Crystal	Space group	System	Functional	Remark	Result
BaScV2O8	P-3m1	-	r2SCAN+rVV10	-	density of states within about 0.4 eV of the Fermi energy 0.525 states/eV per atom; spin polarization near EF -51.91 %; largest single-site spin moment (m_max) 0.145 Bohr magnetons
tetragonal intermetallic ScV₄Al₈	#139	aluminum-site gallium (10-fold site), 1 in 16	r2SCAN+SOC	-	density of states within about 0.4 eV of the Fermi energy 0.598 states/eV per atom
triclinic Ba₂LaRuO₆ (barium lanthanum ruthenium oxide)	#2	oxygen-site selenium (site 3 of 3), 1 in 24	LDA	not the ground state; doubtful	cell spin magnetic moment 6 Bohr magnetons; largest single-site spin moment (m_max) 1.837 Bohr magnetons
trigonal HfNi₂As₂ (hafnium nickel arsenide)	#164	-	vdW-DF-C09	-	density of states within about 0.2 eV of the Fermi energy 0.589 states/eV per atom
monoclinic Sc₆GeS₅	#12	(010)-oriented surface, 16.5 Å film	TM	doubtful: it includes the strain energy of another functional's geometry	γ_surf 1.2 J/m²
triclinic InGa₃AlP₅ (indium gallium aluminum phosphide)	#1	neutral aluminum antisite on the gallium site (site 2 of 3), 40-atom cell	r2SCANh	-	theoretical maximum bandgap in the neighbourhood of the Fermi energy 2.228 eV; theoretical gap between the highest occupied and lowest unoccupied levels 2.228 eV
ScAgSe2	P-3m1	(10-10) surface, 10.0 Å film	HSE06	-	γ_surf 0.5 J/m²
monoclinic In₇GaAsSb₇	#8	neutral arsenic antisite on the indium site (site 7 of 7), 48-atom cell, from the pure elements	r2SCAN	-	formation energy E_f 1.6 eV
PbSnSe2	R-3m	(11-20) surface, 6.4 Å film	r2SCAN	-	γ_surf 0.5 J/m²
trigonal Sr₅Ta₂Sb₂O₁₅	#156	-	LDA	doubtful: it includes the strain energy of another functional's geometry	E_form -3.1 eV atom⁻¹
hexagonal Ga₃P₂As	#186	neutral arsenic-site vacancy, 36-atom cell, from the pure elements	r2SCAN	doubtful	formation energy E_f 3.5 eV
tetragonal Rb₄Cl₃Br	#139	-	r2SCAN	-	a-axis lattice constant 6.703 angstrom; cell parameter along the c axis 13.38 angstrom
orthorhombic VNiGe (vanadium nickel germanide)	#62	(110)-oriented surface, 7.7 Å film	r2SCAN	-	E_vac − EF 4.3 eV
rhombohedral Zr₃N₂ (zirconium nitride)	#167	-	BLYP	-	density of states within about 0.4 eV of the Fermi energy 0.512 states/eV per atom
ScIn2N3	P3m1	neutral In vacancy (site 2 of 2), 24-atom cell, from the pure elements	PBEsol	doubtful: the cell isn't fully relaxed	formation energy E_f 6.4 eV
tetragonal intermetallic In₉GaSn₂	#123	-	SCAN+rVV10	-	density of states within about 0.4 eV of the Fermi energy 0.456 states/eV per atom
rhombohedral intermetallic Ta₃Mo₂	#166	tantalum-site vanadium (next to 7 Mo and 7 Ta), 1 in 21	HSE06	doubtful: it includes the strain energy of another functional's geometry	substitutional energy 0.3 eV
monoclinic SrYAgSe₃ (strontium yttrium silver selenide)	#11	(100)-oriented surface, 8.0 Å film	SevenNet-l3i5 (machine-learned potential)	-	γ_surf 0.6 J/m²
rhombohedral BaOsF₆ (barium osmium fluoride)	#166	barium-site strontium, 1 in 4	r2SCAN+D3(BJ)-ATM	-	cell spin magnetic moment 8 Bohr magnetons; largest single-site spin moment (m_max) 1.209 Bohr magnetons
monoclinic TiCo₂NiSi₂ (titanium cobalt nickel silicide)	#11	-	PBEsol	-	density of states within about 0.4 eV of the Fermi energy 0.668 states/eV per atom
Ir4NiCuGa2	P4/mmm	neutral Cu vacancy, 32-atom cell	PBEsol+DMFT	-	maximum long-time d-shell magnetic moment in the paramagnetic phase 0.345 Bohr magnetons; largest unscreened (instantaneous) d-shell local moment 1.081 Bohr magnetons
monoclinic SnGe₇Si₄	#6	neutral native tin interstitial, 24-atom cell, from the pure elements	PET-OMat-S (machine-learned potential)	doubtful: the cell, or its vacuum, may be too small for this result	formation energy E_f 3.1 eV
tetragonal intermetallic MnPt₄Co₅	#83	-	rev-vdW-DF2	-	magnetic moment 1.3 Bohr magnetons per atom
tetragonal Rb₄OBr₂	#139	-	LAK	doubtful: it includes the strain energy of another functional's geometry	E_form -1.7 eV atom⁻¹